DFT results

Within r2SCAN, WPt5Cu2 (space group I4/mmm) is found to have a density of states at the Fermi level with spin-orbit coupling of 0.88 per eV per atom and a cohesive energy including spin-orbit coupling of 5.33 eV/atom.
Within r2SCAN+U, RbTiP2O7 (space group P21/c) is found to have an absolute value of the nuclear quadrupole coupling constant of titanium of 37.6 MHz and a position of the highest-frequency peak in the titanium NQR spectrum of 8.05 MHz.
In2GaAlTe4 (space group C2) was studied in r2SCAN+rVV10, where its cell volume per atom equals 32.5 Å³ per atom.
Within r2SCAN, Sc3NiSn2 (space group Pnma) is found to have a per-atom electron population of the occupied Sc(3d) states of 1.8, a Sc 3d-band center vs. E_F (occupied states) of -1.78 eV, a per-atom electron population of the occupied Ni(3d) states of 8.9, a Ni 3d-band center vs. E_F (occupied states) of -2.05 eV, a per-atom electron population of the occupied Sn(5s) states of 1.4 and a Sn 5s-band center vs. E_F (occupied states) of -7.92 eV.
LiY2OsO6 (space group P21/c) was studied in r2SCAN, where its formation energy per atom equals -2.73 eV/atom.
In experiments on AlF3 (R-3c), the band gap is 11.0 eV (approximate value). Within GW (G0W0 from r2SCAN), AlF3 (space group P4/mbm) is found to have a computed VBM–CBM gap of 13.38 eV.
Ag10Ge4O13 (space group P-1) was studied in r2SCAN, where its average atomic basin volume of silver from Bader analysis equals 18.5 Å3, its average atomic basin volume of germanium from Bader analysis equals 7.8 Å3 and its average atomic basin volume of oxygen from Bader analysis equals 13.2 Å3.
YInS2 (space group R3m) was studied in r2SCAN + spin-orbit coupling, where its band gap E_g including spin-orbit coupling (r2SCAN) equals 1.12 eV.
Experiment gives CuAlTe2 (I-42d) a refractive index of 3.3 (chalcopyrite). chalcopyrite copper aluminum ditelluride was studied in r2SCAN+rVV10 shifted to the HSE06 gap, where its refractive index in the long-wavelength limit equals 2.84, its electronic dielectric constant equals 8.04, its 589 nm refractive index equals 3.18, its birefringence Δn at long wavelengths equals 0.011, its birefringence at 589 nm equals 0.001 and its energy at which direct absorption first reaches 1 per micrometre equals 2.36 eV.
Within r2SCAN+rVV10, C6H13Cl2NO (space group P-1) is found to have an avg. Bader charge (C) of 0.30 e, an avg. Bader charge (H) of 0.11 e, an avg. Bader charge (O) of -1.12 e, an avg. Bader charge (N) of -1.09 e and an avg. Bader charge (Cl) of -0.54 e.
Sr2CoReO6 (space group P21/c) was studied in r2SCAN+U, where its magnetization M equals 0.20 Bohr magnetons per atom.
Ce3Pa2PuN6 (space group C2/m) was studied in r2SCAN, where its cell volume per atom equals 15.9 Å³ per atom.